Simulation summary

According to a mean-field microkinetic model on optB88-vdW//rev-vdW-DF2 (worse than guessing on published processes), the thermal ALD cycle RhCl3 / purge / CH3OH / purge for Rh on Rh(111) (doses: 10 Pa for 2 s then 100 Pa for 10 s, with 5 s purges) (remark: this model missed its lab check; unlimited, CVD-like growth from an endless supply of gas) has a net GPC (Rh, 300 °C) of 2.3 atoms/nm² and a net GPC (Rh, 400 °C) of 54 atoms/nm². At the a mean-field microkinetic model on optB88-vdW//rev-vdW-DF2 (worse than guessing on published processes) level, thermal ALD of RhSi on Si-terminated MnP-type RhSi(011) (axes b < a < c) from Rh(CH2CHCH2)3, then Si3H8 (doses: 10 Pa for 2 s then 100 Pa for 10 s, with 5 s purges) (remark: this model missed its lab check; growth from the precursor alone may be false; the precursor already loosens a ligand as it lands; the model has no sink for the precursor's carbon, so any that stays limits growth; unlimited, CVD-like growth from an endless supply of gas, with solid C favoured) shows a net GPC (Rh, 400 °C) of 6.2 atoms/nm² and a net GPC (Si, 400 °C) of 8.3 atoms/nm².